Computed values

Crystal, Method, Relative energy (starting structure = 0) [eV]
"Si: the Si(001) surface with 2 Br and 1 H added, and 2 Si removed, structure 24d6bf", PBEsol, 0.04